compound	space group	functional	result
IrRh3La2	R-3m	r2SCAN	interband imaginary permittivity ε″ at 0.5 eV 68; interband imaginary permittivity ε″ at 0.75 eV 62; interband imaginary permittivity ε″ at 1 eV 53; interband imaginary permittivity ε″ at 1.25 eV 55; interband imaginary permittivity ε″ at 1.5 eV 47; interband imaginary permittivity ε″ at 2 eV 25
Ir2CuZn	C2/m	r2SCAN	unsigned quadrupole coupling constant (QCC) of Zn 20.4 MHz; highest nuclear quadrupole resonance frequency of zinc 6.13 MHz
CsBa2UO5	Immm	r²SCAN+U	DOS effective mass md* of the conduction band 2.4 m0; 300 K effective density of conduction-band states NC 9.5e+19 per cm³; splitting between the lowest CB and the next like-spin CB 0.31 eV; m*_DOS,h 19 m0; effective density of states in the valence band at 300 K 2e+21 per cm³; E(VB) − E(VB−1) in the spin channel of the valence-band maximum 1.13 eV
VThN3	P1	r2SCAN	per-atom electron population of the occupied N(2p) states 3.9; band center ε_2p − E_VBM of occupied N states -2.67 eV
Pd7YTe2	I4/mmm	r2SCAN	average volume per atom 18.8 Å³/atom
Co5MoTi4	P4/mmm	r2SCAN	absorption cross section per unit volume of a small sphere in water from 400 to 700 nm 7.8 μm²/μm³; absorption cross section per unit volume of a small sphere in water from 700 to 1350 nm 5.1 μm²/μm³
C9H8N2S5	P-1	r²SCAN+rVV10	a-axis electron effective mass 2.4 m0
PdLa6Cl11	C2/m	r²SCAN+rVV10	mh* (∥ c) 0.90 m0; hole effective mass perpendicular to the bc plane 7.4 m0; hole effective mass along b 23 m0